N3ScTi2 [C2/m] by DFT-r2SCAN → energy of formation -2.02 eV per atom
CoHfW [Imma] by a learned potential, quasi-harmonic to first order, on a structure that the potential relaxed and DFT didn't → mean linear thermal expansion at 300 K by a learned potential 6.6 10⁻⁶/K, mean linear thermal expansion from 300 to 1000 K by a learned potential 6.9 10⁻⁶/K, mean Grüneisen parameter at 300 K by a learned potential 1.58, thermal pressure coefficient at 300 K by a learned potential 3.93 MPa/K, thermal expansion along a at 300 K by a learned potential 5.7 10⁻⁶/K, thermal expansion along b at 300 K by a learned potential 8.5 10⁻⁶/K
OsAl2 [Fddd] by HSEsol → computed band gap 1.07 eV
BaKS3Y [C2/m] by Meep, on r2SCAN with the gap of HSE06 → wire-grid extinction ratio at 193 nm 37.8 dB, wire-grid transmittance at 193 nm 25 %
O9PbV4 [P4/n] by r2SCAN+U → net moment 0.00 μB per atom
HfNb5Ta2 [P4/mmm] by DFT-r2SCAN → logarithmic mean energy of the phonons that couple in r2SCAN 11.1 meV, London penetration depth without defects in r2SCAN 44 nm, coherence length without defects in r2SCAN 13 nm, spread of the superconducting gap over the Fermi surface in r2SCAN 17 %, product of λ and the phonons' mean square energy in r2SCAN 316 meV², depairing current density without defects 423 MA/cm²
Cu3VSeS3 [Cmc21] by r2SCAN+rVV10 → energy of formation -0.66 eV per atom
Ag2CuAsS4 [C2] by Boltzmann equation in r2SCAN → share of the lattice thermal conductivity that is tunnelling between modes at 300 K by the Boltzmann equation in r2SCAN 61.00 %, ratio of the best direction's lattice thermal conductivity to the worst's at 300 K by the Boltzmann equation in r2SCAN 1.21, lattice thermal conductivity in its worst direction at 300 K by the Boltzmann equation in r2SCAN 0.29 W/(m K), mean width of the phonons, as a share of their frequency, at 300 K by the Boltzmann equation in r2SCAN 7.10 %, mean lattice thermal conductivity in r2SCAN at 300 K 0.33 W/(m K)